Simulation summary

[r²SCAN] Al₇BN₈ in Cm, Cᵢ center, chemically ordered alloy (remark: the spin is unsure; a lower state may be missing): C local moment for q = +1 (PAW sphere) = 0.37 Bohr magnetons